Calculated properties

TaCl₃Br in C2/m was studied in SevenNet-0+D3(BJ) (machine-learned potential), where its formation energy per atom equals -1.40 eV atom⁻¹.

Within r²SCAN, HfZrV₂O₈ in P422 is found to have a formation energy per atom of -3.22 eV atom⁻¹.